- amorphous SiO$_{2}$ surface with an OH density of 4.1 nm⁻², reaction [CH3O3S]* + Hf(NMe2)4 → NMe2* + [CH3O3S]Hf(NMe2)3 (Hf(NMe2)4 = tetrakis(dimethylamido)hafnium) at a full inhibitor layer of methanesulfonic acid (bound by MeSO3H + OH* → CH3SO3* + H2O; 3.4 per nm²), less one molecule per cell,, 1.45 nm² cell: r2SCAN+rVV10 (remark: not checked against measurements; a higher saddle may lie on the way; an unconfirmed saddle; one patch of a glass that a learned potential made; the slab has a lower form) TS energy relative to separated reactants -0.56 eV, ΔE‡ (from the adsorbed state) 0.29 eV